DFT results

With DFT-HSE06, we obtain for monoclinic MgCrF5 (space group C2/c, no. 15) (with the lattice vectors of MnCrF5) a magnetization M of 0.43 μ_B/atom.
With WC, we obtain for orthorhombic CrTi2HfN4 (space group Cmmm, no. 65) (+1% axial strain in the [010] direction) a magnetization M of 0.13 μ_B/atom.
Calculations on tetragonal Fe5Ir (space group P4/mmm, no. 123) with DFT (LDA) yield a magnetization M of 1.82 μ_B/atom.
With DFT-PBEsol, we obtain for tetragonal Ce2Se2BrCl (space group P-4m2, no. 115) (-2% axial strain in the [001] direction) a magnetization M of 0.32 μ_B/atom.
Calculations on monoclinic MnS6F2 (space group C2/m, no. 12) with r²SCAN+SOC yield a magnetization M of 0.56 μ_B/atom.
Calculations on tetragonal CrPt4NiP (space group P4/mmm, no. 123) with DFT-PBEsol yield a magnetization M of 0.44 μ_B/atom.
Calculations on Co4Au5In (space group P4/mmm) (on the lattice of Co4Pt5In) with DFT-r2SCAN yield a magnetization M of 0.76 μ_B/atom.
Calculations on LaFeO3 (space group P4/mbm) with TM yield a magnetization M of 0.58 μ_B/atom. As measured, LaFeO3 (orthorhombic perovskite, Pnma) has a saturation moment per atom of 0.0088 μB (single crystal, in a saturating field, weak ferromagnetic moment of canted antiferromagnet).
Calculations on trigonal MoVTe4 (space group P-3m1, no. 164) (+2% isotropic strain within the (0001) plane) with rev-vdW-DF2 yield a magnetization M of 0.14 μ_B/atom.
Calculations on trigonal MnSnCl6 (space group P312, no. 149) (with the lattice vectors of MgSnCl6) with N12-SX yield a magnetization M of 0.62 μ_B/atom.
With DFT-r2SCAN, we obtain for orthorhombic Fe2PtPdNi4 (space group Pmm2, no. 25) a magnetization M of 1.27 μ_B/atom.
With DFT-PBEsol, we obtain for Co5Ni3Pt2 (space group Amm2) a magnetization M of 1.15 μ_B/atom.